According to r2SCAN+rVV10, Pnma NiSi(010) ∥ bilayer graphene coincidence interface with P on an Ni site (substituting for Ni 1.0 Å from the interface plane, one solute atom per 1.13 nm², matched at 4:21 surface cells, rotated by 12.6°, graphene strained by 2.4% and 1%) (remark: not checked against measurements; an idealized interface, with no sites tried inside the graphene; the solute relaxes over 1 Å off that site) has an impurity segregation energy with respect to a substitutional lattice site in bulk NiSi (negative if bound) of -2.82 eV.
According to r²SCAN, Mn substituting for Si at the (101) twin boundary in MnP-type NiSi (one solute atom per 1.01 nm²) (remark: not checked against measurements) has a solute segregation energy to the energetically preferred site from a substitutional site in bulk NiSi (negative if bound) of -0.38 eV.